First-principles data

1. Ba2Ta7O9S in P4/nmm: r²SCAN net magnetization 0.00 μB per atom
2. BaGdB3C3 in Cmce: r²SCAN net magnetization 0.00 μB per atom